Q: What does r²SCAN+U give for SrV₁₀O₁₅ in Cmce?
A: The shear modulus μ is 85 GPa and the E-modulus is 219 GPa.

Q: What does r²SCAN give for K₂NaGaAs₂ in Ibam?
A: The shear modulus μ is 15 GPa and the E-modulus is 38 GPa.

Q: What does r²SCAN+rVV10 give for ZnAl2Te4 in I-4?
A: The shear modulus μ is 23 GPa and the E-modulus is 56 GPa.

Q: What does r²SCAN+rVV10 give for HgInAsSe in R3m?
A: The shear modulus μ is 21 GPa and the E-modulus is 55 GPa.

Q: What does r²SCAN give for CoNiAs₄ in P2/m?
A: The shear modulus μ is 87 GPa and the E-modulus is 213 GPa.

Q: What does GGA-PBEsol give for TiGe in Pnma?
A: The shear modulus μ is 80 GPa and the E-modulus is 202 GPa.

Q: What does r²SCAN give for Hf₃Se in Cmcm?
A: The shear modulus μ is 51 GPa and the E-modulus is 134 GPa.

Q: What does r²SCAN give for Sr₃CaO₄ in Pm3̄m?
A: The shear modulus μ is 64 GPa and the E-modulus is 157 GPa.

Task: estimate the r²SCAN+rVV10 result for Ba₂NiZn in P6₃/mmc.
Answer: shear modulus μ 5 GPa and E-modulus 15 GPa

Q: What does r²SCAN+rVV10 give for ZnIn2Se4 in I-4?
A: The shear modulus μ is 20 GPa and the E-modulus is 51 GPa.

Task: estimate the r²SCAN+U result for Y₂Cu₂O₅ in Pna2₁.
Answer: shear modulus μ 54 GPa and E-modulus 143 GPa

Task: estimate the r²SCAN result for Ti₃V₂Mn₃ in Immm.
Answer: shear modulus μ 71 GPa and E-modulus 173 GPa

Q: What does r²SCAN give for Sc₂GeTe₄ in C2/m?
A: The shear modulus μ is 27 GPa and the E-modulus is 65 GPa.

Task: estimate the r²SCAN result for NaAgGa₂O₄ in I4̄.
Answer: shear modulus μ 30 GPa and E-modulus 81 GPa

Q: What does r²SCAN give for Hf₂TiC₃ in P3̄m1?
A: The shear modulus μ is 189 GPa and the E-modulus is 453 GPa.

Q: What does r²SCAN give for Fe₂Co₃Ga in P3̄m1?
A: The shear modulus μ is 113 GPa and the E-modulus is 286 GPa.